formula  symmetry  case  method  γ<sub>surf</sub> [J/m2]
hexagonal YbAgSn  #187  (0001) surface  r2SCAN meta-GGA  1.09
La3Mg3Ni2Zn  P-62m  (11-21) surface, no spin  DFT (PBEsol)  0.96
tetragonal SiAs<sub>2</sub>Se<sub>4</sub>  #84  (100) surface  r2SCAN+rVV10  0.28
Y2Be2SiO7  P-421m  (201) surface  r2SCAN meta-GGA  1.46
orthorhombic Ba<sub>3</sub>ZnO<sub>4</sub>  #25  (101) surface  r2SCAN meta-GGA  0.52
monoclinic Ca<sub>5</sub>Si<sub>2</sub>N<sub>6</sub>  #12  (131) surface  r2SCAN meta-GGA  1.05
cubic Os<sub>2</sub>ZrSi  #225  (331) surface  r2SCAN meta-GGA  2.44
BaIrAs2  C2/m  (100) surface  r2SCAN meta-GGA  0.56